First-principles data

HSE run on 3C-SiC, N interstitial defect, polytype: 3C, charge: +2, electron spin: 1/2, symmetry: ~C2v finished: net spin on all the C atoms = 0.34 electrons, net spin on all the N atoms = 0.50 electrons, net spin on all the Si atoms = 0.17 electrons